First-principles data

amorphous Al2O3 surface with OH at an areal density of 7.2 nm⁻², surface Al atom (bonded to 3 O, and to S of the adsorbate; 1.7 Å below the adsorbate-free surface's top heavy atom) beside reacted atomic S (turned into HOS (with OH from the slab, on Al)), θ = 0.90 nm⁻² by HSE06 ΔSCF on r2SCAN+rVV10 geometries (remark: its lab check passed, but had no case like this; one small patch, and a learned potential made the glass; the surface is metastable, as it has a lower form; other products may be lower) -> core-level Al 2p3/2 binding-energy shift (relative to the substrate's own line) 0.48 eV